Calculated properties

Compound & Case & Functional & Remark & IR band intensity per simulation cell (sum over both field directions parallel to the surface) [km/mol] \\
\hline
otherwise H-covered Si(001)-2×1 & band of the symmetric Ge-H stretch of GeH3 bonded to Ge (one mode per cell) at the reacting site before the step GeH3* → GeH* + H2(g) (at the two atoms of one dimer (Ge-GeH3 and Ge-H)), 2.4 nm² cell & PBEsol & not checked against measurements; rough, from few k-points & 56 \\